Calculated properties

| Formula | Space group | System | Functional | Remark | Result |
|---|---|---|---|---|---|
| monoclinic ZrO2 | P21/c | Ga on Zr's site next to interstitial F, charge -2, on the O site with 3 Zr at 2.05 to 2.16 Å | DFT-r2SCAN | such values missed their lab check | initial-state O 1s BE shift vs. pristine bulk (one atom, 3.2 Å from defect center) -0.49 eV; initial-state O 1s BE shift vs. pristine bulk (one atom, 3.3 Å from defect center) -0.37 eV; initial-state O 1s BE shift vs. pristine bulk (one atom, 3.5 Å from defect center) -0.49 eV; initial-state ΔEB(O 1s), defective minus perfect crystal, for a single atom 3.8 Å from the defect centre (lower signed value of 2 site types there) -0.62 eV; O 1s BE shift vs. defect-free bulk in the initial-state approximation (single atom 3.8 Å from the defect centre, higher-valued of 2 environments at this distance) -0.15 eV; initial-state O 1s BE shift vs. pristine bulk (one atom, 4.0 Å from defect center) -0.50 eV |
| α-alumina | R-3c, no. 167 | pair made of a substitutional Y impurity at the Al site and a substitutional Zn impurity at the Al site, charge state -1 | DFT-r2SCAN | such values missed their lab check | initial-state ΔEB(O 1s), defective minus perfect crystal, for a single atom 1.5 Å from the defect centre (lower signed value of 2 site types there) -1.23 eV; O 1s BE shift vs. defect-free bulk in the initial-state approximation (single atom 1.5 Å from the defect centre, higher-valued of 2 environments at this distance) -0.91 eV; initial-state O 1s BE shift vs. pristine bulk (one atom, 2.3 Å from defect center) -0.73 eV; initial-state O 1s BE shift vs. pristine bulk (one atom, 2.4 Å from defect center) -0.63 eV; initial-state O 1s BE shift vs. pristine bulk (one atom, 2.6 Å from defect center) -0.65 eV; initial-state O 1s BE shift vs. pristine bulk (one atom, 2.8 Å from defect center) -0.64 eV |